Calculated properties

HSE06 gives Zn on In's site in InGaZnO4 (space group P2/m) (Ga and Zn ordered in rows, charge 0, spin 1/2, on the In site with 6 O at a mean 2.19 Å, about C2h symmetry, nucleus: O with 1 Ga at 1.90 Å and 2 In at 2.16 Å, 2.82 Å from the atom with the most spin, mean of 2 alike) an isotropic ¹⁷O hyperfine constant A_iso of 5.76 MHz, a ¹⁷O dipolar hyperfine coupling T (A∥ = a_iso + 2T) of 0.23 MHz, an eQV_zz/h at the ¹⁷O nucleus of -2.42 MHz, an electric field gradient asymmetry parameter of 0.80, a site spin magnetisation (Voronoi-cell integration) of -0.005 electrons and a N_s↑ − N_s↓ in the atom's PAW sphere of -0.001 electrons.